Computed values

When LaLu<sub>2</sub>Pt<sub>2</sub> in Pnma is calculated with DFT-PBEsol, the E<sub>form</sub> is -0.96 eV atom⁻¹. We ran DFT-r2SCAN on C<sub>3</sub>N<sub>2</sub>Ta<sub>3</sub>Ti<sub>2</sub> in Immm and found that its E<sub>form</sub> is -1.14 eV atom⁻¹. We ran DFT-PBE on Mn<sub>2</sub>P<sub>2</sub>Sr in P-3m1 and found that its E<sub>form</sub> is -0.68 eV atom⁻¹. We ran DFT-PBE on PbLa4I5 in C2/m and found that its E<sub>form</sub> is -1.22 eV atom⁻¹. When wurtzite MgS is calculated with DFT-PBE, the E<sub>form</sub> is -1.44 eV atom⁻¹. When MgS (Fm-3m) is measured, the formation enthalpy is -347 kJ/mol (298 K). We ran DFT-HSE06 on Bi<sub>3</sub>F<sub>7</sub>O in Cm and found that its E<sub>form</sub> is -2.23 eV atom⁻¹. We ran DFT-PBE on Nb<sub>6</sub>RhSn in F4<sub>1</sub>32 and found that its E<sub>form</sub> is -0.20 eV atom⁻¹. When Mo<sub>8</sub>O<sub>25</sub>Rb<sub>2</sub> in C2/m is calculated with r²SCAN+rVV10, the E<sub>form</sub> is -2.12 eV atom⁻¹.